Q: What does DFT-LDA give for a neutral missing arsenic atom (site 3 of 3) in orthorhombic Al<sub>7</sub>P<sub>3</sub>As<sub>3</sub>Sb (Imm2, no. 44) (28-atom cell) (remark: doubtful)?
A: The net spin moment of the cell is 0.000 μB and the largest spin moment on one atom is 0.000 μB.